Computed values

Crystal	Space group	Functional	Remark	Excess enthalpy over a mechanical mixture of C2/m InAlS₃ and C2/m InAlTe₃ [meV/atom]
In2Al2Te3S3	Cm	rVV10	doubtful: the cell and its end members may not have kept one structure	34.63